First-principles data

formula  system  method  remark  result
CH₃N(CH₃)CH₂CHN(CH₃)CH₃ adsorbate on Ni-terminated δ-Ni₂Si(100) (lattice axes b < a < c)  -  rev-vdW-DF2  this method missed its lab check  formation energy (against CH4(g), NH3(g) and H2(g)) 3.93 eV
atomic Ni adsorbed on Ni(111)  -  rev-vdW-DF2  this method missed its lab check  formation energy (against Ni(s)) 1.17 eV
oxygen vacancy (V_O) in amorphous indium gallium zinc oxide with In:Ga:Zn = 2:1:2  mean over sites, Fermi level at the conduction band minimum, against ½O₂  DD-PBE0  a learned potential made the glass; not checked against measurements; some of its traps are shallow in r2SCAN, and may ionise in a larger cell  formation energy (charge 0) 3.51 eV
O_i in a-InGaZnO₄ (quench rate 3 K/ps)  mean over sites, Fermi level at the conduction band minimum, against ½O₂  HSE06 (relaxed in HSE06)  a learned potential made the glass; not checked against measurements, and a related check on crystals missed  formation energy (charge 0) 0.98 eV; formation energy (charge -1) 0.35 eV; formation energy (charge -2) -0.96 eV
Ru(CH2C(CH)CH2) adsorbed on Ru(0001) precovered with 11.8 O per nm²  1.02 nm² cell  optB88-vdW//rev-vdW-DF2  the same calculation in rev-vdW-DF2 missed its lab check on clean surfaces  formation energy (against Ru(s), CH4(g) and H2(g)) 6.11 eV
F_O defect in a-Ga-Zn-O (Ga/Zn = 1/1)  EF at CBM, vs. ½F₂ and ½O₂, original O-site coordination: 1 Ga (1.89 Å) + 3 Zn (1.94, 1.97, 2.05 Å)  HISS  a learned potential made the glass; not checked against measurements; one site in one model; includes a lasting rearrangement of the glass  formation energy (charge +1) 0.65 eV; formation energy (charge -1) -0.33 eV
oxygen interstitial (O_i) in a-In-Ga-Zn-O with In:Ga:Zn = 5:1:3  at a site where it rests at charge 0 as a peroxide ion, with O bonded to In at 2.17 Å, In at 2.21 Å, and O bonded to Zn at 2.00 Å, Zn at 2.07 Å, Zn at 2.19 Å, Fermi level at the conduction band minimum, against ½O2  HSE06 (relaxed in HSE06)  a learned potential made the glass; not checked against measurements, and a related check on crystals missed; one site in one model  formation energy (charge 0) 0.82 eV; formation energy (charge -1) -0.03 eV; formation energy (charge -2) -1.10 eV
SiF on O/Mo(110) at an O precoverage of 10.7 atoms/nm²  slab area 1.12 × 10⁻¹⁴ cm² per cell  optB88-vdW//rev-vdW-DF2  the same calculation in rev-vdW-DF2 missed its lab check on clean surfaces; the layer has a lower arrangement that the search missed  formation energy (against HF(g), SiH4(g) and H2(g)) -1.95 eV; change in adsorption energy from the clean surface (positive if weaker) 0.66 eV
Al/Ir-terminated IrAl(110) with adsorbed IrCl₂  -  rev-vdW-DF2  this method missed its lab check  formation energy (against Ir(s), HCl(g) and H2(g)) -0.91 eV
one F atom replacing one O atom in amorphous In-Ga-Zn oxide (In:Ga:Zn atomic ratio 2:2:1)  O site, d(O–Ga) = 1.88, 1.93 Å and d(O–In) = 2.13 Å in the pristine structure, EF = E_CBM, chemical potentials from ½F₂ and ½O₂  DD-PBE0  a learned potential made the glass; not checked against measurements; one site in one model  formation energy (charge +1) -0.08 eV; formation energy (charge -1) 0.37 eV
one F atom replacing one O atom in amorphous In-Ga-Zn oxide (In:Ga:Zn atomic ratio 3:1:1)  oxygen position formerly bound to four indium atoms at 2.12, 2.24, 2.34 and 2.37 Å, Fermi level at the bottom of the conduction band, relative to half a molecule each of F₂ and O₂  HSE06 hybrid DFT  a learned potential made the glass; not checked against measurements; one site in one model; a lower form of another sort isn't counted  formation energy (charge +1) -1.34 eV
interstitial H in the near-interface region of a pseudomorphic Al₀.₂₅Ga₀.₇₅N/GaN(0001) heterostructure  5.2 Å into the Al0.25Ga0.75N from interface 2, the N face, (000-1), of GaN against Al0.25Ga0.75N, bonded to 1 Ga + 1 N at charge +1, bonded to 3 Ga at charge -1, Fermi level at the VBM of GaN, against H2 molecules  r2SCAN meta-GGA  one site in one model; not checked against measurements  formation energy (charge +1) -0.01 eV; formation energy (charge 0) 2.92 eV; formation energy (charge -1) 4.26 eV
N_O defect in a-In-Ga-O (In/Ga = 1/1)  O site originally coordinated by Ga (1.83 Å) and two In (2.11, 2.16 Å), EF at the CBM, referenced to ½N₂ and ½O₂  HSE06 (relaxed in HSE06)  a learned potential made the glass; not checked against measurements, and a related check on crystals missed; one site in one model  formation energy (charge +1) 5.46 eV; formation energy (charge 0) 4.58 eV; formation energy (charge -1) 3.81 eV
AlBr(N(CH₃)₂)3 adsorbed on the Al termination of γ-TiAl(110)  -  RPBE//rev-vdW-DF2  the same calculation in rev-vdW-DF2 missed its lab check  formation energy (against Al(s), HBr(g), CH4(g), NH3(g) and H2(g)) 4.46 eV
two H at a single O vacancy site in amorphous In Ga Zn oxide with In, Ga and Zn in the atomic ratio 5:1:6  averaged over sites, Fermi level at EC, chemical potentials from ½O₂ and ½H₂  HISS  a learned potential made the glass; not checked against measurements  formation energy (charge +2) 2.62 eV
Ta(N(CH₃)₂) adsorbed at the (101̄2) face of TaSi₂ with Si termination  -  r²SCAN+rVV10//rev-vdW-DF2  the same calculation in rev-vdW-DF2 missed its lab check  formation energy (against Ta(s), CH4(g), NH3(g) and H2(g)) 0.93 eV
SiH₃SiHSiH₃ adspecies on the Si termination of tetragonal WSi₂(112)  -  r²SCAN+rVV10//rev-vdW-DF2  the same calculation in rev-vdW-DF2 missed its lab check  formation energy (against SiH4(g) and H2(g)) -1.15 eV
Ta(CH₃O)₃ adsorbed on the N-terminated (101̄1) surface of ε-TaN  -  r²SCAN+rVV10//rev-vdW-DF2  the same calculation in rev-vdW-DF2 missed its lab check  formation energy (against Ta(s), CH4(g), H2O(g) and H2(g)) -1.90 eV
Mo(cyclo[CCHCHCHCH]) adsorbed on Si-terminated hexagonal MoSi2(10-11)  -  optB88-vdW//rev-vdW-DF2  the same calculation in rev-vdW-DF2 missed its lab check  formation energy (against Mo(s), CH4(g) and H2(g)) 4.78 eV
Ti(CH₃CH(CH₃)O)(NH₃) on N/Ti-terminated TiN(100)  -  optB88-vdW//rev-vdW-DF2  the same calculation in rev-vdW-DF2 missed its lab check  formation energy (against Ti(s), CH4(g), H2O(g), NH3(g) and H2(g)) 0.27 eV
N(CH₃)₂–TiSi₂(131) adsorption system (Strukturbericht C54 substrate, Si/Ti termination, Miller indices in the a < b < c setting)  -  rev-vdW-DF2  this method missed its lab check  formation energy (against CH4(g), NH3(g) and H2(g)) 0.68 eV
one added water molecule (whole or as two hydroxyls) in amorphous In-Zn oxide (In:Zn = 2:1)  at a site beside a void where it rests at charge 0 as two hydroxyls, with O bonded to Zn at 2.05 Å, In at 2.16 Å, In at 2.22 Å, and O bonded to Zn at 1.93 Å, In at 2.12 Å, Fermi level at the conduction band minimum, against water vapour  r2SCAN meta-GGA  a learned potential made the glass; not checked against measurements, and a related check on crystals missed; without dispersion; one site in one model  formation energy (charge 0) -1.18 eV
SiH₂OC(CH₃)(CHC(CH₃)(O)) on CoSi(100), mixed Co/Si termination  -  RPBE//rev-vdW-DF2  the same calculation in rev-vdW-DF2 missed its lab check  formation energy (against CH4(g), H2O(g), SiH4(g) and H2(g)) 4.91 eV
H interstitial (H_i) near the interface, nitrided SiO₂ on 4H-SiC polar faces  1.2 Å into the amorphous SiO2 from interface 2, the C face, (000-1), of 4H-SiC against nitrided SiO2, bonded to 1 N at charge +1, bonded to 1 C at charge -1, Fermi level at the VBM of 4H-SiC, against H2 molecules  r2SCAN meta-GGA  one site in one model; probably a metastable form; the H stays a proton, with its electrons on the stack's own atoms; not checked against measurements  formation energy (charge 0) 0.60 eV
interstitial O in amorphous In-Ga-Zn oxide (In:Ga:Zn = 1:1:2)  at a site where it rests at charge 0 as a peroxide ion, with O bonded to Ga at 2.14 Å, Zn at 2.16 Å, In at 2.22 Å, and O bonded to Ga at 1.91 Å, Zn at 2.10 Å, Zn at 2.11 Å, Fermi level at the conduction band minimum, against ½O2  HSE06 hybrid DFT  a learned potential made the glass; not checked against measurements, and a related check on crystals missed; a single hole may be bound too weakly; one site in one model  formation energy (charge -1) 0.73 eV
BC adsorbed on Al/Ni-terminated NiAl(110)  -  r²SCAN+rVV10//rev-vdW-DF2  the same calculation in rev-vdW-DF2 missed its lab check  formation energy (against BH3(g), CH4(g) and H2(g)) 1.73 eV
CH₂C(CH₂)N adsorbed on the Si-precovered (13.0 nm⁻²), Ni/Si-terminated (111) surface of NiSi  slab area 1.16 × 10⁻¹⁴ cm² per cell  r²SCAN+rVV10//rev-vdW-DF2  the same calculation in rev-vdW-DF2 missed its lab check on clean surfaces  formation energy (against CH4(g), NH3(g) and H2(g)) 2.76 eV
an interstitial N2 molecule in amorphous Ga-Zn oxide (Ga:Zn = 2:1)  at a site beside a void where it rests at charge 0 as an N2 molecule, with N bonded to no metal, and N bonded to Zn at 2.20 Å, Fermi level at the conduction band minimum, against N2 gas  HSE06 (relaxed in HSE06)  a learned potential made the glass; not checked against measurements; without dispersion; one site in one model  formation energy (charge 0) 1.35 eV
CF₃CCHC(CF₂)O/θ-CuAl₂(001) (Al-terminated)  -  RPBE//rev-vdW-DF2  the same calculation in rev-vdW-DF2 missed its lab check  formation energy (against H2O(g), CH4(g), HF(g) and H2(g)) 9.51 eV
HCO adsorbed on Si-terminated NiSi2(111)  -  RPBE//rev-vdW-DF2  the same calculation in rev-vdW-DF2 missed its lab check  formation energy (against CH4(g), H2O(g) and H2(g)) 2.30 eV
interstitial O in amorphous In-Zn oxide (In:Zn = 1:5)  at a site where it rests at charge 0 as a peroxide ion, with O bonded to In at 2.19 Å, Zn at 2.32 Å, and O bonded to Zn at 1.99 Å, Zn at 2.02 Å, In at 2.34 Å, Fermi level at the conduction band minimum, against ½O2  r2SCAN meta-GGA  a learned potential made the glass; not checked against measurements, and a related check on crystals missed; one site in one model; includes a lasting rearrangement of the glass; the holes would rather be in the valence band  formation energy (charge 0) 0.53 eV
an interstitial O2 molecule in amorphous In-Ga-Zn oxide (In:Ga:Zn = 10:1:1)  at a site beside a void where it rests at charge 0 as a triplet O2 molecule, with O bonded to Zn at 2.49 Å, and O bonded to no metal, Fermi level at the conduction band minimum, against O2 gas  HSE06 hybrid DFT  a learned potential made the glass; not checked against measurements, and a related check on crystals missed; without dispersion; one site in one model  formation energy (charge 0) 1.05 eV